Simulation summary

We ran r2SCAN+rVV10 on the orthorhombic BaAu2P4 (001)/tetragonal AlInP2 (112) [zincblende (110)] interface and found that its shortest distance across is 2.23 Å.
We ran r2SCAN+rVV10 on Pm-3m LuMg(100) on I4/mmm VNi3(001) and found that its work of separation is 3.94 J/m², its shortest distance across is 2.40 Å and its contact potential is -1.36 eV.
We ran r2SCAN+rVV10 with HSE06 band edges on tetragonal CdZnTe2 (112) [zincblende (110)] covered by chalcopyrite AgAlTe2 (110), lattice match 2 (remark: not checked against measurements) and found that its valence offset (film less substrate) is -0.07 eV and its conduction offset (film less substrate) is 0.36 eV.
We ran r2SCAN with HSE06 band edges on the interface between Ta and c-BN (110) (remark: this method failed its lab check) and found that its electron barrier is 3.14 eV and its hole barrier is 2.65 eV.
When Cd(0001) on MgB2(10−11) (aluminium diboride structure) is calculated with r2SCAN+rVV10, the work of separation is 1.18 J/m², the work of adhesion (at most twice the metal's surface energy) is 0.92 J/m², the contact angle is 0 degrees and the spacing is 2.52 Å.
We ran dielectric-dependent PBE0 on amorphous Al0.7B0.3O1.29N0.14 on GaN (remark: a learned potential made the glass) and found that its calculated insulator gap is 7.322 eV.
We ran r²SCAN on Be3Ir on a-SiO2 (remark: a learned potential made the glass) and found that its effective work function is 3.742 eV and its work function of the parted electrode is 4.030 eV.
We ran r2SCAN+rVV10 on the Au (111)/C (001) (diamond type) interface and found that its spacing is 2.01 Å.
When P42/mnm SnO2(100) on R-3m KLaO2(0001) is calculated with r2SCAN+rVV10, the work of separation is 0.54 J/m², the shortest distance across is 2.76 Å and the interface dipole is 3.98 eV.
We ran r²SCAN on the interface between ZrGa2 and 6H-SiC (0001) and found that its interface energy is 1.99 J/m².
When Pb(111) on TaN-ended Ta2N(10−11) (ε-Fe2N structure) is calculated with r2SCAN+rVV10, the work of separation is 1.50 J/m², the work of adhesion (at most twice the metal's surface energy) is 0.93 J/m², the contact angle is 0 degrees and the spacing is 2.23 Å.
We ran r2SCAN+rVV10 with HSE06 band edges on orthorhombic RbO (011) with a tetragonal CoSn2 (101) overlayer (remark: this method failed a lab check: a barrier's change between two metals on one substrate) and found that its electron barrier is 2.66 eV and its hole barrier is 0.84 eV.
We ran r²SCAN on amorphous Si0.8Hf0.2O2 on Ge7Sn (remark: a learned potential made the glass; this method failed its lab check) and found that its insulator density is 3.265 g/cm³ and its insulator's optical permittivity is 2.344.
We ran r2SCAN with HSE06 band edges on the interface between Pd5In3 and SiGe (001) (remark: this method failed its lab check) and found that its electron barrier is 0.72 eV and its hole barrier is 0.32 eV.
When Fm-3m AcH2(111) on Pnma GeS(001) is calculated with r2SCAN+rVV10 (remark: this method failed a lab check: work of separation), the work of separation is 1.06 J/m².
We ran r2SCAN+rVV10 on the rhombohedral Al2O3 (01-12)/α-W (100) interface (remark: this method missed its lab check) and found that its electronic permittivity of the film along the normal is 3.11.